Computed values

When a two-dimensional crystal of tin(IV) sulfide (SnS2) (bilayer, 0° twist, S over deeper-lying S) is calculated with r2SCAN meta-GGA, the electron affinity is 5.19 eV.